According to r2SCAN+rVV10, rhombohedral Zr₄HgS₈ [R3̄m, No. 166] has a Hg 5d electron count per atom (filled states) of 10, a band center ε_5d − E_VBM of occupied Hg states of -5.22 eV, a Zr 4d electron count per atom (filled states) of 2.6, a S 3p electron count per atom (filled states) of 4.6 and a band center ε_3p − E_VBM of occupied S states of -3.49 eV. According to r2SCAN, monoclinic In₂Ag₄Sr₃ [C2/m, No. 12] has an Ag 4d electron count per atom (filled states) of 9.9, an occupied Ag 4d band centre relative to E_F of -4.89 eV, an In 5s electron count per atom (filled states) of 1.6, an occupied In 5s band centre relative to E_F of -5.33 eV, an In 5p electron count per atom (filled states) of 2.8 and an occupied In 5p band centre relative to E_F of -1.75 eV.